a-SiO$_{2}$ surface, OH coverage 4.1 nm⁻², reaction O-H* + O-Sn(NMe2)3* → (O)2Sn(NMe2)2* + HNMe2 (later ligand exchange; following O-H* + Sn(NMe2)4 → O-Sn(NMe2)3* + HNMe2; the grafted Sn is bonded to one O of the surface), surface supercell of 1.45 nm²
functional: ωB97M-V//r2SCAN+rVV10 with a CCSD(T) cluster correction
remark: r2SCAN+rVV10 missed its lab check on barriers; one patch of a glass that a learned potential made
barrier height: 0.51 eV
reverse barrier from the adsorbed products: 0.97 eV
overall reaction barrier, maximum energy rise from any state to a subsequent state, including product desorption: 0.91 eV